DFT results

With rev-vdW-DF2, we obtain for Bi4 Ge1 Te7 (P3̄m1) (ε_[0001] = -0.5%, uniaxial) an energy difference ΔE with respect to the unstrained lattice of 0.131 meV atom⁻¹ and a uniaxial stress (tension positive) of -0.147 GPa.

With MACE-MPA-0 (machine-learned potential), we obtain for Ti2Mo2CN3 (Imm2) (+4.5% shear strain between [001] and [100]) an energy difference ΔE with respect to the unstrained lattice of 8.643 meV atom⁻¹ and a tangential stress of 6.178 GPa.

Calculations on O1 Zn1 ((0001)-plane biaxial strain: -1.5%) with PBEsol yield an energy difference ΔE with respect to the unstrained lattice of 4.295 meV atom⁻¹ and a mean in-plane stress σ∥ (positive = tensile) of -3.206 GPa.

Calculations on paraelectric hexagonal YMnO3 (P63/mmc) (-1% biaxial strain in the (10-10) plane) with PET-OMat-S (machine-learned potential) yield an energy difference ΔE with respect to the unstrained lattice of 1.988 meV atom⁻¹ and a mean in-plane stress σ∥ (positive = tensile) of -2.483 GPa.

Calculations on Hf1 Pt1 S4 (P2/m) ((100)-plane biaxial strain: -1%) with PET-OMAD-S+D3(BJ) (machine-learned potential) yield an energy difference ΔE with respect to the unstrained lattice of 1.597 meV atom⁻¹ and a mean in-plane stress σ∥ (positive = tensile) of -1.423 GPa.

Calculations on ZrTiO4 (P2/c) (+2% biaxial strain in the (010) plane) with rigid-ion Morse (force field) yield an energy difference ΔE with respect to the unstrained lattice of 7.201 meV atom⁻¹ and a mean in-plane stress σ∥ (positive = tensile) of 4.470 GPa.

Calculations on BaSrCd4Si4 (Cm) (+2% biaxial strain in the (001) plane) with PET-OMat-S (machine-learned potential) yield an energy difference ΔE with respect to the unstrained lattice of 5.612 meV atom⁻¹ and a mean in-plane stress σ∥ (positive = tensile) of 1.859 GPa.

With PET-MAD-S 1.6+D3(BJ) (machine-learned potential), we obtain for Ir1 S4 Ta1 (Pmn2₁) (+1.6% (001) biaxial strain, out-of-plane dimension fixed) an energy difference ΔE with respect to the unstrained lattice of 6.561 meV atom⁻¹ and a mean in-plane stress σ∥ (positive = tensile) of 3.311 GPa.

With SevenNet-l3i5 (machine-learned potential), we obtain for ordered Sn₀.₂₅Ge₀.₇₅ (Cm) ([001]–[100] shear strain: +3%) an energy difference ΔE with respect to the unstrained lattice of 1.390 meV atom⁻¹ and a tangential stress of 0.555 GPa.

Calculations on Ge1 O6 Si2 (C2) ((001)-plane biaxial strain: -2.4%) with PET-OMAD-S (machine-learned potential) yield an energy difference ΔE with respect to the unstrained lattice of 3.641 meV atom⁻¹ and a mean in-plane stress σ∥ (positive = tensile) of -1.915 GPa.

Calculations on Ga1 Sn11 (Cm) ((001)-plane biaxial strain: -0.8%) with MACE-MPA-0 (machine-learned potential) yield an energy difference ΔE with respect to the unstrained lattice of 0.809 meV atom⁻¹ and a mean in-plane stress σ∥ (positive = tensile) of -0.616 GPa.

Calculations on Lu2 O6 Sc1 Y1 (R3) (+1% (112̄0) biaxial strain, out-of-plane dimension fixed) with r2SCAN yield an energy difference ΔE with respect to the unstrained lattice of 2.022 meV atom⁻¹ and a mean in-plane stress σ∥ (positive = tensile) of 2.903 GPa.

Calculations on Co1 F3 K1 (P4/mmm) (ε_[100] = -1%, uniaxial) with SevenNet-l3i5 (machine-learned potential) yield an energy difference ΔE with respect to the unstrained lattice of 0.435 meV atom⁻¹ and a uniaxial stress (tension positive) of -1.031 GPa.

With PBE, we obtain for AlInGa2Sb4 (P-4m2) (-1.5% biaxial strain in the (100) plane, other dimensions held) an energy difference ΔE with respect to the unstrained lattice of 4.908 meV atom⁻¹ and a mean in-plane stress σ∥ (positive = tensile) of -1.654 GPa.

With PET-OMAD-S (machine-learned potential), we obtain for ordered Mo₀.₅W₀.₅N (P3̄m1) (ε_[0001] = -1.2%, uniaxial) an energy difference ΔE with respect to the unstrained lattice of 2.281 meV atom⁻¹ and a uniaxial stress (tension positive) of -6.146 GPa.

Calculations on Hg2 O7 Pt2 (Fd3̄m) (ε_[001] = +1%, uniaxial) with PBE yield an energy difference ΔE with respect to the unstrained lattice of 0.620 meV atom⁻¹ and a uniaxial stress (tension positive) of 1.698 GPa.

With optB88-vdW, we obtain for Bi1 Ge2 Sb3 Te8 (R3m) ((0001)-plane biaxial strain: -0.75%) an energy difference ΔE with respect to the unstrained lattice of 0.779 meV atom⁻¹ and a mean in-plane stress σ∥ (positive = tensile) of -0.497 GPa.

With revTPSS, we obtain for In2PAs (P-4m2) (+2.4% biaxial strain in the (001) plane) an energy difference ΔE with respect to the unstrained lattice of 6.066 meV atom⁻¹ and a mean in-plane stress σ∥ (positive = tensile) of 1.628 GPa.

Calculations on ordered Hf₀.₂₅Ti₀.₇₅O₂ (P2) (ε_[001] = -1%, uniaxial) with MACE-MPA-0 (machine-learned potential) yield an energy difference ΔE with respect to the unstrained lattice of 0.812 meV atom⁻¹ and a uniaxial stress (tension positive) of -2.360 GPa.

Calculations on ordered Ba₀.₅Sr₀.₅RuO₃ (Imm2) ((001)-plane biaxial strain: +0.5%) with SevenNet-0 (machine-learned potential) yield an energy difference ΔE with respect to the unstrained lattice of 0.431 meV atom⁻¹ and a mean in-plane stress σ∥ (positive = tensile) of 1.040 GPa.

With MACE-MPA-0 (machine-learned potential), we obtain for Fe2 Mn1 Ni5 Pd4 (Pmm2) ((100)-plane biaxial strain: -1.2%) an energy difference ΔE with respect to the unstrained lattice of 2.847 meV atom⁻¹ and a mean in-plane stress σ∥ (positive = tensile) of -2.994 GPa.

With PBEsol, we obtain for As1 Na6 P1 Se8 (P4̄) (+1.5% (001) biaxial strain, out-of-plane dimension fixed) an energy difference ΔE with respect to the unstrained lattice of 1.344 meV atom⁻¹ and a mean in-plane stress σ∥ (positive = tensile) of 0.749 GPa.

With rigid-ion Morse (force field), we obtain for ordered Mg₀.₅Zn₀.₅O (R3̄m) (ε_[112̄0] = -0.5%, uniaxial) an energy difference ΔE with respect to the unstrained lattice of 0.199 meV atom⁻¹ and a uniaxial stress (tension positive) of -1.392 GPa.

Calculations on O5 Ta2 (Cmmm) (+2% axial strain along [010] at fixed cross-section) with PBE yield an energy difference ΔE with respect to the unstrained lattice of 5.832 meV atom⁻¹ and a uniaxial stress (tension positive) of 6.809 GPa.

Calculations on Co1 Mn1 (R3̄m) ([112̄0]–[0001] shear strain: +1.2%) with MEAM (force field) yield an energy difference ΔE with respect to the unstrained lattice of 0.273 meV atom⁻¹ and a tangential stress of 0.632 GPa.

With LDA, we obtain for h-BN ((0001)-plane biaxial strain: -0.75%) an energy difference ΔE with respect to the unstrained lattice of 3.654 meV atom⁻¹ and a mean in-plane stress σ∥ (positive = tensile) of -8.830 GPa.

Calculations on VMoN2 (P-3m1) (+3% biaxial strain in the (0001) plane, other dimensions held) with CHGNet 0.3.0 (machine-learned potential) yield an energy difference ΔE with respect to the unstrained lattice of 27.48 meV atom⁻¹ and a mean in-plane stress σ∥ (positive = tensile) of 14.68 GPa.

With PET-MAD-S 1.6+D3(BJ) (machine-learned potential), we obtain for Cd7 S5 Se2 (R3m) (ε_[11̄00] = +2%, uniaxial) an energy difference ΔE with respect to the unstrained lattice of 1.330 meV atom⁻¹ and a uniaxial stress (tension positive) of 0.870 GPa.

Calculations on cubic perovskite KNbO₃ ([001]–[110] shear strain: +0.75%) with PET-OMat-S+D3(BJ) (machine-learned potential) yield an energy difference ΔE with respect to the unstrained lattice of 0.210 meV atom⁻¹ and a tangential stress of 0.676 GPa.

With rigid-ion Morse (force field), we obtain for ordered ZnSn₀.₅Ge₀.₅O₃ (R3) ((0001)-plane biaxial strain: -0.75%) an energy difference ΔE with respect to the unstrained lattice of 1.447 meV atom⁻¹ and a mean in-plane stress σ∥ (positive = tensile) of -3.055 GPa.

Calculations on ordered Sn₀.₃₇₅Si₀.₁₂₅Ge₀.₅ (Cm) ((001)-plane biaxial strain: -0.5%) with GFN1-xTB (tight binding) yield an energy difference ΔE with respect to the unstrained lattice of 0.378 meV atom⁻¹ and a mean in-plane stress σ∥ (positive = tensile) of -0.461 GPa.

With PET-OMat-S (machine-learned potential), we obtain for CdZn3Te4 (Cm) (-2.25% biaxial strain in the (001) plane, other dimensions held) an energy difference ΔE with respect to the unstrained lattice of 9.588 meV atom⁻¹ and a mean in-plane stress σ∥ (positive = tensile) of -2.293 GPa.